r2SCAN+rVV10 run on Tl2PbHfSe4 (C2/c) finished: n-type DOS effective mass = 0.31 mₑ, CB effective density of states at room temperature = 4.3e+18 cm⁻³, energy difference between the first and second conduction bands = 0.69 eV, valence-band hole effective mass = 0.32 mₑ, density-of-states mass m_d* for holes = 0.34 mₑ, N_V (300 K) = 5e+18 cm⁻³
r2SCAN+rVV10 run on C12H18Cl2N2PdS (P-1) finished: n-type DOS effective mass = 9.7 mₑ, CB effective density of states at room temperature = 7.6e+20 cm⁻³, energy difference between the first and second conduction bands = 0.01 eV, valence-band hole effective mass = 6.7 mₑ, density-of-states mass m_d* for holes = 5.7 mₑ, N_V (300 K) = 3.4e+20 cm⁻³
r2SCAN+rVV10 run on MnPa2S6 (Pnnm) finished: n-type DOS effective mass = 9.8 mₑ, CB effective density of states at room temperature = 7.7e+20 cm⁻³, gap to the next-higher conduction band in the same spin channel = 0.00 eV, valence-band hole effective mass = 6.7 mₑ, density-of-states mass m_d* for holes = 8.9 mₑ, N_V (300 K) = 6.6e+20 cm⁻³
r2SCAN+U run on PbNiCr2O8 (P-3m1, #164) finished: n-type DOS effective mass = 5.4 mₑ, CB effective density of states at room temperature = 3.1e+20 cm⁻³, gap to the next-higher conduction band in the same spin channel = 0.00 eV, energy separation to the opposite-spin conduction band minimum = 0.01 eV, valence-band hole effective mass = 5.0 mₑ, density-of-states mass m_d* for holes = 7.9 mₑ
r2SCAN+rVV10 run on C6H18N2O6S2Zn (C2/c) finished: n-type DOS effective mass = 5.1 mₑ, CB effective density of states at room temperature = 2.9e+20 cm⁻³, energy difference between the first and second conduction bands = 0.00 eV, valence-band hole effective mass = 31 mₑ, density-of-states mass m_d* for holes = 16 mₑ, N_V (300 K) = 1.6e+21 cm⁻³
r2SCAN+U run on Li5CrCl8 (Cmmm, #65) finished: n-type DOS effective mass = 5.3 mₑ, CB effective density of states at room temperature = 3.1e+20 cm⁻³, gap to the next-higher conduction band in the same spin channel = 0.02 eV, energy separation to the opposite-spin conduction band minimum = 1.29 eV, valence-band hole effective mass = 5.4 mₑ, density-of-states mass m_d* for holes = 4.0 mₑ
r2SCAN run on BiZnVO5 (P21/c, #14) finished: n-type DOS effective mass = 8.0 mₑ, CB effective density of states at room temperature = 5.7e+20 cm⁻³, energy difference between the first and second conduction bands = 0.00 eV, valence-band hole effective mass = 3.6 mₑ, density-of-states mass m_d* for holes = 5.2 mₑ, N_V (300 K) = 3e+20 cm⁻³
r2SCAN+rVV10 run on C13H8Br2ClN3O2 (P-1, #2) finished: n-type DOS effective mass = 4.7 mₑ, CB effective density of states at room temperature = 2.6e+20 cm⁻³, energy difference between the first and second conduction bands = 0.01 eV, valence-band hole effective mass = 5.8 mₑ, density-of-states mass m_d* for holes = 5.3 mₑ, N_V (300 K) = 3e+20 cm⁻³
r2SCAN+U+rVV10 run on 6H-RbMnCl3 finished: n-type DOS effective mass = 9.1 mₑ, CB effective density of states at room temperature = 6.8e+20 cm⁻³, gap to the next-higher conduction band in the same spin channel = 0.00 eV, valence-band hole effective mass = 6.0 mₑ, density-of-states mass m_d* for holes = 12 mₑ, N_V (300 K) = 1.1e+21 cm⁻³
r2SCAN+rVV10 run on TlSrI3 (Cmcm) finished: n-type DOS effective mass = 0.55 mₑ, CB effective density of states at room temperature = 1e+19 cm⁻³, energy difference between the first and second conduction bands = 0.42 eV, valence-band hole effective mass = 2.6 mₑ, density-of-states mass m_d* for holes = 5.3 mₑ, N_V (300 K) = 3.1e+20 cm⁻³
r2SCAN+rVV10 run on UTe4Br5 (P-1) finished: n-type DOS effective mass = 7.8 mₑ, CB effective density of states at room temperature = 5.5e+20 cm⁻³, gap to the next-higher conduction band in the same spin channel = 0.02 eV, valence-band hole effective mass = 7.8 mₑ, density-of-states mass m_d* for holes = 4.9 mₑ, N_V (300 K) = 2.7e+20 cm⁻³
r2SCAN+rVV10 run on C24H24N10O2Pd (P-1, #2) finished: n-type DOS effective mass = 1.7 mₑ, CB effective density of states at room temperature = 5.4e+19 cm⁻³, energy difference between the first and second conduction bands = 0.33 eV, valence-band hole effective mass = 45 mₑ, density-of-states mass m_d* for holes = 16 mₑ, N_V (300 K) = 1.7e+21 cm⁻³
r2SCAN run on melilite-type Y2Be2GeO7 finished: n-type DOS effective mass = 0.55 mₑ, CB effective density of states at room temperature = 1e+19 cm⁻³, energy difference between the first and second conduction bands = 0.68 eV, valence-band hole effective mass = 5.5 mₑ, density-of-states mass m_d* for holes = 11 mₑ, N_V (300 K) = 9e+20 cm⁻³
r2SCAN run on Y2MgPtO6 (R3, #146) finished: n-type DOS effective mass = 5.3 mₑ, CB effective density of states at room temperature = 3.1e+20 cm⁻³, energy difference between the first and second conduction bands = 0.33 eV, valence-band hole effective mass = 2.5 mₑ, density-of-states mass m_d* for holes = 5.2 mₑ, N_V (300 K) = 3e+20 cm⁻³
r2SCAN run on PrBS3 (Pna21, #33) finished: n-type DOS effective mass = 7.4 mₑ, CB effective density of states at room temperature = 5.1e+20 cm⁻³, energy difference between the first and second conduction bands = 0.00 eV, valence-band hole effective mass = 2.7 mₑ, density-of-states mass m_d* for holes = 5.3 mₑ, N_V (300 K) = 3.1e+20 cm⁻³
r2SCAN run on K2Mg(H2P2O7)2·2H2O (P-1, #2) finished: n-type DOS effective mass = 0.53 mₑ, CB effective density of states at room temperature = 9.7e+18 cm⁻³, energy difference between the first and second conduction bands = 2.27 eV, valence-band hole effective mass = 26 mₑ, density-of-states mass m_d* for holes = 20 mₑ, N_V (300 K) = 2.2e+21 cm⁻³